First-principles data

ωB97M-V/C-PCM//B3LYP-D4 run on GeH(GeH3)F-GeH3 + F⁻ reaction in water (Ge-Ge cleavage, Ge cluster model), 3 additional explicit H₂O, etchant at 1 mol L⁻¹, associative reaction path (remark: this method missed its lab check; the change with temperature is unreliable; ωB97M-V's barriers for Ge and SiGe are far above those from measured etch rates) finished: base-10 logarithm of the per-bond Eyring rate in s⁻¹ at 80 °C and an etchant concentration of 1 mol L⁻¹ = -5.1
DFT (r2SCAN) run on Mo (Im-3m, cubic), free-standing 1.78 nm thick (110) film, 8 layers of atoms, upper face decorated with ordered hydrogen adatoms (7.1 nm⁻²), J ∥ [001], T = 300 K (remark: not checked against measurements) finished: Sharvin conductance per unit width = 26.9 G₀/nm, area-specific ballistic conductance G_bal/A = 1.17 ×10¹⁵ S/m², ballistic conductance per unit area relative to bulk = 0.949, σ/σ_bulk (same constant τ) = 0.735, ballistic conductance normalized to the clean-film value in the same crystallographic direction = 0.871
r2SCAN+rVV10 run on otherwise clean Ge(001)-2×1, with one Sn atom as the first atom's partner in its dimer, reaction Cl* + H* → HCl(g) (recombinative desorption) at neighbouring atoms of two dimers in one row (Ge-Cl and Ge-H), 2.56 nm² cell (remark: this method missed its lab check on barriers) finished: activation barrier = 1.42 eV, barrier for the back reaction of the adsorbed products = 0.01 eV, overall energy barrier including desorption (largest rise from any state to a later one) = 1.82 eV
RPBE on r2SCAN geometries run on added Pd atom in a-Ta4N5, largest-void insertion with ionic relaxation, mean of the per-site values (remark: the same calculation in r2SCAN missed its lab check; a learned potential made the glass; other atoms move most in some hops; the glass settled further at some sites; single hops understate the barrier to diffusion) finished: minimum single-hop barrier = 1.29 eV, formation energy of the saddle-point configuration of the lowest-barrier hop, with μ_Pd = E(bulk Pd) = 1.97 eV
ωB97M-V//r2SCAN+rVV10 run on alpha-cristobalite SiO2(101) with 4.9 surface OCH3 sites/nm², reaction OMe* + BuSH → SBu* + MeOH (BuSH = butanethiol), 1.63 nm² of surface per supercell (remark: not checked against measurements) finished: final-state energy with products adsorbed, relative to reactants at infinite separation = -0.06 eV, ΔE_rxn (separated reactants → separated products) = 0.36 eV, reaction energy for desorption of the gaseous product = 0.42 eV
DFT (PBEsol) run on monoclinic P21/c ZrO2 co-doped with Mg (3.12%) and W (3.12%) on the cation sublattice, fully relaxed, single Zr30MgWO64 SQS (remark: not checked against measurements) finished: shortest lattice parameter of the pseudocubic cell = 5.119 angstrom, pseudocubic lattice parameter bpc, with apc ≤ bpc ≤ cpc = 5.198 angstrom, longest edge of the pseudocubic cell = 5.288 angstrom
HSE06 ΔSCF on r2SCAN geometries run on InGaZnO4 (amorphous, quench rate = 3 K/ps), O atom (neighbours Zn at 2.13 Å (which has 4 O), In at 2.16 Å (5 O), In at 2.16 Å (4 O), In at 2.28 Å (5 O); 2.83 Å from the defect) at an O vacancy (charge +2; the missing O was bonded to 3 In; nearest metals In at 2.2 Å, In at 2.3 Å, In at 2.4 Å, Zn at 2.8 Å and Ga at 3.4 Å) (remark: not checked against measurements; a learned potential made the glass; includes a lasting rearrangement of the glass; without the cell's charged background, about 0.2 eV higher per unit of positive charge) finished: core-electron binding energy shift ΔCEBE of O 1s from the O mean in the defect-free film = 0.78 eV
scalar-relativistic CCSD(T) run on isolated neutral H–Ar atom pair, lowest state found, E(AB) − E(A) − E(B) (remark: not checked against measurements) finished: energy relative to the separated atoms at R = 0.6 Å = 39.85 eV, energy relative to the separated atoms at R = 0.7 Å = 23.63 eV, energy relative to the separated atoms at R = 0.8 Å = 14.63 eV, energy relative to the separated atoms at R = 0.9 Å = 9.621 eV, energy relative to the separated atoms at R = 1 Å = 6.780 eV, energy relative to the separated atoms at R = 1.1 Å = 5.006 eV
LAK ΔSCF on r2SCAN geometries run on a-InGaZnO (In:Ga:Zn = 2:1:1), O atom (of a hydroxyl; neighbours In at 2.24 Å (which has 6 O), In at 2.39 Å (5 O), In at 2.44 Å (6 O); H at 0.993 Å; 0.99 Å from the defect) at interstitial H (charge -1; as a hydroxyl; nearest metals In at 2.5 Å, In at 2.7 Å, Zn at 2.8 Å, Zn at 2.8 Å and In at 2.9 Å) (remark: a learned potential made the glass; the structure isn't a minimum in HSE06; metals trap two of the electrons, and in HSE06 such forms are almost never as stable as charge +1; includes a lasting rearrangement of the glass; without the cell's charged background, about 0.2 eV higher per unit of positive charge) finished: core-electron binding energy shift ΔCEBE of O 1s from the O mean in the defect-free film = 1.35 eV
harmonic transition-state theory on optB88-vdW//rev-vdW-DF2 run on NiSi(111) surface step SiCH3(a) → CH3(a) + Si(a) (Ni/Si-terminated face) (remark: the same calculation in rev-vdW-DF2 missed its lab check on barriers) finished: log₁₀ of the forward rate constant kf (s⁻¹) at 200 °C = -1.2, log₁₀ of the forward rate constant kf (s⁻¹) at 300 °C = 1.2, log₁₀ of the forward rate constant kf (s⁻¹) at 400 °C = 2.8, 300 °C reverse rate constant per site at unit coverages, log10(k/s⁻¹) = -1.2
DFT (r2SCAN) run on monoclinic ZrO2 (P21/c, monoclinic), Re at the Zr position (Re(Zr)), total spin moment of 0 μB in the +3 charge state and 1 μB in the +2 charge state (remark: this method missed its lab check) finished: E(+3/+2) - E_VBM = 0.94 eV, E_CBM - E(+3/+2) = 3.22 eV
r2SCAN with half a core hole run on amorphous InZnO_x (In/Zn = 1/1), O atom (of a hydroxyl; neighbours Zn at 2.02 Å (which has 4 O), In at 2.21 Å (6 O), Zn at 2.27 Å (5 O); H at 0.990 Å; 0.99 Å from the defect) at interstitial H (charge +1; as a hydroxyl; nearest metals Zn at 2.4 Å, In at 2.5 Å, Zn at 2.6 Å, In at 2.6 Å and In at 2.7 Å), 1 eV smearing, energy calibration from the experimental ZnO peak position (remark: not checked against measurements; a learned potential made the glass) finished: O K-edge absorption cross section at the 1st of 3 peaks = 0.69 Mb, X-ray absorption cross-section σ at the 2nd of 3 O K-edge peaks = 1.15 Mb, O K-edge XAS peak height (absolute cross section, 3rd of 3 peaks) = 1.24 Mb
DFT (r2SCAN) run on RuAl (Pm-3m, cubic), Co on Al's site at the top of the slip by [001] on (110) (remark: this method probably overstates the magnetism) finished: magnetic moment of the cobalt atom on the lattice site closest to the fault = 2.31 μ_B, local magnetic moment on Co in the bulk-like region away from the fault = 2.13 μ_B
CCSD(T)//ωB97X-D3(BJ) run on gaseous GaCl(OH), name: chloro(hydroxo)gallium (remark: not checked against measurements) finished: vertical ionization energy = 9.02 eV, adiabatic ionisation potential (AIP) = 7.96 eV, vertical electron affinity = 2.06 eV, adiabatic electron affinity = 2.71 eV, E(neutral) − E(anion) at the anion's equilibrium geometry = 3.40 eV
DFT (LDA) run on wurtzite-type AlN with lutetium substituted on 25% of the cation sites, no applied stress, one quasirandom Al36Lu12N48 supercell, lowest-energy route found for polarity inversion of 48 f.u., path unconstrained (remark: not checked against measurements) finished: activation barrier for ferroelectric switching = 74.1 meV per formula unit
r2SCAN+rVV10//rev-vdW-DF2 run on adsorbed layer of OH on Si-terminated NbSi2(10-12), slab area 1.53 × 10⁻¹⁴ cm² per cell (remark: not checked against measurements; lies above a mixture of thinner and denser layers in rev-vdW-DF2) finished: mean formation energy per adsorbate at 5.9 per nm², against H2O(g) and H2(g) = -1.20 eV